* a Ge dangling bond (backed by two Si and one Ge) near the interface of SiO2 on relaxed Si0.75Ge0.25(001), 0.9 Å into the Si0.75Ge0.25 from interface 1, total charge +1, reaction: Ge-H + H on an anion → bare Ge + H2: HSE (remark: one path at one site in one model; this method missed its lab check) E(TS) − E(neutral DB) − E(H₂, gas) − E(hole at Si₀.₇₅Ge₀.₂₅ VBM) 0.61 eV, energy of the final state with respect to the bare neutral dangling bond, a free H₂ molecule and a hole at the Si₀.₇₅Ge₀.₂₅ valence band maximum 0.18 eV